Calculated properties

Calculations on a (100)-oriented surface of MgCdHg3S5 (Imm2, no. 44) (6.2 Å film) with CHGNet 0.3.0 (machine-learned potential) yield a γ_surf of 0.18 J m⁻².
With DFT (r2SCAN), we obtain for a (10-10)-oriented surface of wurtzite CdO (P63mc, no. 186) (6.2 Å film) (remark: doubtful: it includes the strain energy of another functional's geometry) a γ_surf of 0.92 J m⁻². Measurements on CdO (Fm-3m) find a mean surface energy of 0.5 J/m² (rough surface enthalpy from heat of dissolution of powder, heat of solution calorimetry).
Calculations on In2Ga3AlSb5As (Cm) with PET-OMat-S (machine-learned potential) yield a bulk modulus K of 43 GPa.
With DFT-PBEsol, we obtain for HfTiZr2Nb2N6 (Amm2, no. 38) (remark: doubtful: the cell and its end members may not have kept one structure) an enthalpy of mixing ΔH_mix from the I4mm end members HfZrNbN3 and TiZrNbN3 of 3.870 meV/atom.